{"formula": "Cl at the Σ11 (113) symmetric tilt boundary about [1-10] in fcc Cu", "case": "dopant on Cu site, 1.18 dopant atoms/nm²", "xc": "r²SCAN + Landauer transport", "remark": "this method missed its lab check on pure metals' clean boundaries; may not be converged", "excess specific resistance relative to the clean boundary [fΩ m²]": 0.171, "RA product [fΩ m²]": 0.236, "mean reflection coefficient for electrons [%]": 21.1, "specific Landauer conductance (per unit area) [×10¹⁵ S/m²]": 0.8946}
{"formula": "B-doped Σ9 (114)[1-10] symmetric tilt grain boundary in bcc Mo", "case": "interstitial, 2.37 solute atoms/nm²", "xc": "LAK + Landauer transport", "remark": "the same calculation in r2SCAN missed its lab check on pure metals' clean boundaries; may not be converged", "excess specific resistance relative to the clean boundary [fΩ m²]": 0.014, "RA product [fΩ m²]": 0.971, "mean reflection coefficient for electrons [%]": 53.5, "specific Landauer conductance (per unit area) [×10¹⁵ S/m²]": 0.5511}
{"formula": "Si_Al at the Σ7 (321)[-111] STGB in CsCl-type RuAl", "case": "1.0 at/nm² of solute", "xc": "LAK + Landauer transport", "remark": "the same calculation in r2SCAN missed its lab check on pure metals' clean boundaries; may not be converged", "excess specific resistance relative to the clean boundary [fΩ m²]": -0.030, "RA product [fΩ m²]": 1.15, "mean reflection coefficient for electrons [%]": 61.0, "specific Landauer conductance (per unit area) [×10¹⁵ S/m²]": 0.5314}
{"formula": "Si guest atoms at the symmetric (10-11)[1-210] tilt boundary of hcp Ru", "case": "dopant on Ru site, 7.6 dopant atoms/nm²", "xc": "LAK + Landauer transport", "remark": "the same calculation in r2SCAN missed its lab check on pure metals' clean boundaries; may not be converged", "excess specific resistance relative to the clean boundary [fΩ m²]": 0.307, "RA product [fΩ m²]": 0.594, "mean reflection coefficient for electrons [%]": 49.2, "specific Landauer conductance (per unit area) [×10¹⁵ S/m²]": 0.8270}
{"formula": "S at the Σ5 (310)[001] symmetric tilt grain boundary in fcc Rh", "case": "interstitial, 4.38 solute atoms per nm²", "xc": "LAK + Landauer transport", "remark": "the same calculation in r2SCAN missed its lab check on pure metals' clean boundaries; the solute changed the boundary's structure; may not be converged", "excess specific resistance relative to the clean boundary [fΩ m²]": 0.148, "RA product [fΩ m²]": 0.650, "mean reflection coefficient for electrons [%]": 60.8, "specific Landauer conductance (per unit area) [×10¹⁵ S/m²]": 0.9349}